DFT results

- monoclinic Ge1 N2 O1 Si1 (Cm): rSCAN calculated band gap 4.31 eV
- orthorhombic Mo1 S1 Se3 W1 (Pmn21): r2SCAN+rVV10 (remark: without LO-TO splitting) highest zone-center phonon frequency 403 cm⁻¹